DFT results

compound, method, result
Rh Σ11(113) GB with B and H co-segregated to interstitial sites 1 and 2 respectively, r2SCAN, GB segregation energy E_seg per defect -0.41 eV; grain boundary excess energy -0.594 J m-2; GB excess volume 0.661 Å; grain boundary specific resistivity 0.4143 fΩ m²
B hopping along Si¹⁺-O-Si²⁺ at a rough Si(001)/SiO2 interface (across 19: Si-O-Si 146°) at +6.0% strain, PET-MAD (a learned potential), reaction energy of the hop 0.0901 eV; migration energy 0.931 eV